1. CsBe3CoF9 in #188: PBE+U net magnetic moment 0.21 μB per atom
2. Cr3PO7 in #160: HSE06 net magnetic moment 0.82 μB per atom
3. PdCuCo4 in #123: vdW-DF net magnetic moment 1.30 μB per atom
4. RuCo3Si4 in #146: GGA-PBE net magnetic moment 0.11 μB per atom
5. TiNbCo4 in #216: GGA-PBE (remark: doubtful) net magnetic moment 0.00 μB per atom
6. MnFeAs in #189: GGA-PBEsol net magnetic moment 1.49 μB per atom
7. CrVCN in #8: GGA-PBEsol (remark: not the ground state) net magnetic moment 0.00 μB per atom
8. K3CrF7 in P4/mbm, -1.5% uniaxial strain along [100]: revPBE net magnetic moment 0.18 μB per atom
9. CrFeTe2 in #164: GGA-PBEsol net magnetic moment 1.00 μB per atom
10. CoNiAl in #156: GGA-PBE net magnetic moment 0.48 μB per atom
11. Ni2Zn2Nb2O9 in #165: PBE+U net magnetic moment 0.00 μB per atom
12. B2 CoFe in #221: WC net magnetic moment 2.26 μB per atom [experiment: saturation moment per atom = 2.35 μB (CsCl type (B2), atomically ordered)]
13. BaPbRu2O6 in P4/nbm: HSE06 net magnetic moment 0.40 μB per atom
14. InMnF4 in P-43m: PBE+U net magnetic moment 0.00 μB per atom
15. Li3VP2O8 in C2/m: r²SCAN net magnetic moment 0.14 μB per atom
16. K2MgVF7 in #74: r²SCAN net magnetic moment 0.18 μB per atom